Calculated properties

Compound	Case	Theory	Remark	Result
gaseous Cu(OiPr)	name: isopropoxocopper	ωB97M-V//ωB97X-D3(BJ)	-	ΔE_relax (cation, neutral geometry → cation geometry) -0.16 eV; energy of the relaxed anion relative to the anion at the neutral geometry -0.06 eV
gaseous GeCl(NMe2)	name: chloro(dimethylamido)germanium	ωB97M-V//ωB97X-D3(BJ)	-	ΔE_relax (cation, neutral geometry → cation geometry) -0.55 eV; energy of the relaxed anion relative to the anion at the neutral geometry -0.38 eV
gaseous AsO(OH)	name: hydroxooxoarsenic	ωB97M-V//ωB97X-D3(BJ)	-	ΔE_relax (cation, neutral geometry → cation geometry) -0.28 eV; energy of the relaxed anion relative to the anion at the neutral geometry -0.26 eV
gaseous 1,3-C4H6	name: 1,3-butadiene	ωB97M-V//ωB97X-D3(BJ)	-	ΔE_relax (cation, neutral geometry → cation geometry) -0.20 eV
gaseous SbH2(NCO)	name: dihydrido(isocyanato)antimony	ωB97M-V//ωB97X-D3(BJ)	-	ΔE_relax (cation, neutral geometry → cation geometry) -0.39 eV
gaseous SO(OH)	name: hydroxooxosulfur	ωB97M-V//ωB97X-D3(BJ)	-	ΔE_relax (cation, neutral geometry → cation geometry) -0.42 eV; energy of the relaxed anion relative to the anion at the neutral geometry -0.45 eV
gaseous Si(CH2SiMe3)(OMe)3	name: trimethoxy(trimethylsilylmethyl)silane	ωB97M-V//ωB97X-D3(BJ)	-	energy change of the cation on relaxation from the neutral geometry (cation consists of weakly bound fragments) -1.46 eV
gaseous Ge(GeH3)Cl3	name: trichloro(germyl)germane	ωB97M-V//ωB97X-D3(BJ)	-	ΔE_relax (cation, neutral geometry → cation geometry) -0.74 eV; energy of the relaxed anion relative to the anion at the neutral geometry -1.27 eV
gaseous TaOBr2	name: dibromooxotantalum	ωB97M-V//ωB97X-D3(BJ)	-	ΔE_relax (cation, neutral geometry → cation geometry) -0.41 eV; energy of the relaxed anion relative to the anion at the neutral geometry -0.05 eV
gaseous CrCl3	name: chromium trichloride	ωB97M-V//ωB97X-D3(BJ)	spin-contaminated	ΔE_relax (cation, neutral geometry → cation geometry) -0.25 eV
gaseous Y(MeCp)2	name: bis(methylcyclopentadienyl)yttrium	ωB97M-V//ωB97X-D3(BJ)	-	ΔE_relax (cation, neutral geometry → cation geometry) -0.04 eV
gaseous CoCp(N2)	name: (cyclopentadienyl)(dinitrogen)cobalt	ωB97M-V//ωB97X-D3(BJ)	-	ΔE_relax (cation, neutral geometry → cation geometry) -0.18 eV